A Ga atom (bonded to 2 C, and to O of the surface) of intact adsorbed GaEt3 on clean amorphous InGaZnO4 surface (coverage 0.86 × 10¹⁴ cm⁻²) was studied in HSE06 ΔSCF on r2SCAN+rVV10 geometries (remark: its lab check passed, but had no case like this; one small patch, and a learned potential made the glass; partly dissociated, with a bond stretched by over 18%; at best metastable, as a reacted form is lower), where its Ga 2p3/2 chemical shift referenced to the substrate's own Ga 2p3/2 line equals -0.10 eV.